First-principles data

Crystal & Symmetry & Theory & Lowest optical phonon at the zone centre (negative if imaginary) [cm⁻¹] \\
\hline
YTaAl & P4/nmm & GGA-PBEsol & 105.8 \\